Computed values

ScHf5Si4 in Amm2
functional: r²SCAN
remark: with spin-orbit coupling
energy relative to the most stable decomposition products: 31 meV per atom

LiGe3SbTe5 in R3m
functional: r²SCAN
remark: with spin-orbit coupling
energy relative to the most stable decomposition products: 53 meV per atom

LiBiSiO4 in Pnma
functional: HSE06
remark: with spin-orbit coupling
energy relative to the most stable decomposition products: 52 meV per atom

Bi2FeO6 in P312
functional: r²SCAN+U
remark: with spin-orbit coupling
energy relative to the most stable decomposition products: 84 meV per atom

WTeSe in P-3m1
functional: r²SCAN+D4
remark: with spin-orbit coupling
energy relative to the most stable decomposition products: 57 meV per atom

La2UTc2 in C2/c
functional: r²SCAN+rVV10
remark: with spin-orbit coupling
energy relative to the most stable decomposition products: 52 meV per atom